According to hybrid DFT (HSE06), the Cd vacancy in cadmium zinc selenide CdZnSe2 (space group P3m1) (remark: further charges may be stable) has a transition level above valence band (+2/0) of 0.34 eV, a transition level below conduction band (+2/0) of 1.42 eV, a transition level above valence band (0/-1) of 0.59 eV, a transition level below conduction band (0/-1) of 1.17 eV, a transition level above valence band (-1/-2) of 0.77 eV and a transition level below conduction band (-1/-2) of 0.99 eV. At the r²SCAN+rVV10 with HSE06 band edges level, interstitial H in Ta3SBr7 (space group Cm) (in the growth that favours it most) shows a formation energy with Fermi level at valence band top (charge +1) of 0.87 eV, a formation energy with Fermi level at valence band top (charge 0) of 1.28 eV and a formation energy with Fermi level at valence band top (charge -1) of 2.54 eV.